{"compound": "clean (111) facet of Cu", "system": "TiBr4 adsorbed, cell footprint 0.88 nm²", "method": "transition-state theory on optB88-vdW//r²SCAN+rVV10", "remark": "not checked against measurements", "activation energy for molecular desorption from the Arrhenius equation at 250 °C [eV]": 1.23, "log10 of the molecular desorption rate constant in s⁻¹ at 150 °C": 2.3, "log10 of the molecular desorption rate constant in s⁻¹ at 250 °C": 5.1, "log10 of the molecular desorption rate constant in s⁻¹ at 350 °C": 7.0, "log10 of the molecular desorption rate constant in s⁻¹ at 450 °C": 8.3}
{"compound": "B₅Cu₃Pt₉", "space_group": "No. 189", "system": "DFT-r2SCAN optimised crystal structure", "method": "r²SCAN + SOC", "Fermi velocity averaged over the Fermi surface [×10⁵ m/s]": 4.54}